O on P's site at the P core of the 30° Shockley partial in GaP in F4̄3m (Burgers vector 1/6⟨112⟩, line along ⟨110⟩, glide plane (111), core structure: glide set, with its core atoms paired along the line, one defect per 15.4 Å of line) was studied in HSE06 on r²SCAN geometries (remark: not checked against measurements; includes the potential of a charged line, which depends on the cell), where its charge transition level ε(+1/-1) at the dislocation core, relative to the bulk VBM equals 0.40 eV. Be on Ga's site at the threading screw (c-type) dislocation in GaN in P6₃mc (b = [0001], line direction [0001], lowest-energy core found, one defect every 10.4 Å along the line) was studied in DFT (r2SCAN) (remark: not checked against measurements), where its charge transition level ε(+1/-1) at the dislocation core, relative to the bulk VBM equals 1.38 eV.